Calculated properties

| Formula | Symmetry | System | Functional | Calculated band gap Eg [eV] | experiment |
|---|---|---|---|---|---|
| lithium hexafluoroarsenate(V) | R-3 | start: HSE06 | GW (G0W0 from HSE06) | 12.02 | - |
| Cs2S2O5 | P21/m | - | HSE06 | 4.67 | - |
| K₃Au₅Cd₂ | Cmmm | - | r2SCAN | 0.00 | - |
| Ga₂Hf₅N₃ | R-3m | - | r2SCAN | 0.00 | - |
| NaInBi₂ | P4/mmm | - | r2SCAN+rVV10 | 0.00 | - |
| Na₂MnSbCl | P4/nmm | - | HSE06 | 1.40 | - |
| ZrNiIr₂ | P4/mmm | - | r2SCAN | 0.00 | - |
| TlBaScBr₆ | P2₁ | - | DD-r2SCANH with spin-orbit coupling | 5.20 | - |
| BaCd₂Bi₂ | P-3m1 | - | r2SCAN+rVV10 | 0.00 | - |
| phosphorus nitride imide | R3 | - | HSE06 | 6.85 | - |
| NbBe₅ | P6/mmm | - | PBE | 0.00 | - |
| hexagonal yttrium oxide sulfide | - | - | evGW0 | 4.86 | band gap 4.7 eV |
| BeIBr | Cmmm | - | rev-vdW-DF2 | 3.82 | - |
| Cs2KCoH6 | Fm-3m | - | HSE06 | 4.16 | - |
| double perovskite Rb₂NaInF₆ | - | - | r2SCAN+rVV10 | 6.48 | - |
| Al₄As₂O₉ | Pbam | - | HSE06 | 5.22 | - |